First-principles data

formula & case & method & remark & result \\
\hline
methylated amorphous SiO2 (a model of SiOCH), with 2.8 Si-CH3 and 1.4 OH per nm² & butylphosphonic acid adsorbed, 1.45 nm² cell & transition-state theory on HSE06-D3(BJ)//r2SCAN+rVV10 & not checked against measurements; one patch of a glass that a learned potential made; the slab may have a lower form & Arrhenius activation energy of molecular desorption (250 °C) 1.26 eV; log10 of the rate constant of molecular desorption in s⁻¹ (150 °C) 4.4; log10 of the rate constant of molecular desorption in s⁻¹ (250 °C) 7.3; log10 of the rate constant of molecular desorption in s⁻¹ (350 °C) 9.3; log10 of the rate constant of molecular desorption in s⁻¹ (450 °C) 10.6 \\
β-Si3N4(0001) with 6.0 OH and 6.0 NH per nm² & bis(dimethylamino)dimethylsilane adsorbed, 1.50 nm² cell & transition-state theory on ωB97M-V//r2SCAN+rVV10 & not checked against measurements; the slab has a lower form & Arrhenius activation energy of molecular desorption (250 °C) 0.88 eV; log10 of the rate constant of molecular desorption in s⁻¹ (150 °C) 7.7; log10 of the rate constant of molecular desorption in s⁻¹ (250 °C) 9.8; log10 of the rate constant of molecular desorption in s⁻¹ (350 °C) 11.1; log10 of the rate constant of molecular desorption in s⁻¹ (450 °C) 12.1 \\
a-HfO₂ slab with 6.7 surface OH per nm² & tetrakis(dimethylamido)hafnium adsorbed on a full inhibitor layer of 3-hexyne (bound by hexyne + H* → C6H11*; 2.5 per nm²), 1.19 nm² cell & transition-state theory on ωB97M-V//r2SCAN+rVV10 & not checked against measurements; one patch of a glass that a learned potential made; with estimated vibrations & Arrhenius activation energy of molecular desorption (250 °C) 0.75 eV; log10 of the rate constant of molecular desorption in s⁻¹ (150 °C) 10.2; log10 of the rate constant of molecular desorption in s⁻¹ (250 °C) 11.9; log10 of the rate constant of molecular desorption in s⁻¹ (350 °C) 13.1 \\
bare Ru(0001) & bis(ethylcyclopentadienyl)ruthenium adsorbed on a full inhibitor layer of trichloro(propyl)silane (bound by Si(nPr)Cl3 → SiC3H7Cl* + 2 Cl*; 1.3 per nm²), 1.57 nm² cell & transition-state theory on rev-vdW-DF2//r2SCAN+rVV10 & not checked against measurements; with estimated vibrations & Arrhenius activation energy of molecular desorption (250 °C) 1.59 eV; log10 of the rate constant of molecular desorption in s⁻¹ (150 °C) -0.4; log10 of the rate constant of molecular desorption in s⁻¹ (250 °C) 3.2; log10 of the rate constant of molecular desorption in s⁻¹ (350 °C) 5.6 \\